Calculated properties

* tetragonal RuRh (#123): GGA-PBEsol (remark: doubtful) enthalpy of mixing ΔH_mix with respect to pure Fm3̄m ruthenium and Fm3̄m rhodium -6.499 meV per atom